Computed values

| Compound | Space group | System | Method | Remark | Formation energy [eV] |
|---|---|---|---|---|---|
| HfZrCGe | P6̄m2, hexagonal | neutral C vacancy (V_{C}), 32-atom cell, chemical potentials of the pure elements | DFT-PBEsol | - | 3.20 |
| Ca₅GaGe₂ | I4/mcm, tetragonal | neutral Ga vacancy (V_{Ga}), 32-atom cell, chemical potentials of the pure elements | DFT-HSE06 | doubtful: it includes the strain energy of another functional's geometry | 0.95 |
| Ni₄AuAl₃ | P4/mmm, tetragonal | neutral Au vacancy (V_{Au}), 32-atom cell, chemical potentials of the pure elements | DFT-HSE06 | doubtful: it includes the strain energy of another functional's geometry | 1.77 |
| Li₂InGaTe₄ | I4̄, tetragonal | neutral Ga-on-Li antisite (Ga_{Li}) (site 2 of 2), 40-atom cell, chemical potentials of the pure elements | PET-OMAD-S (machine-learned potential) | - | 1.88 |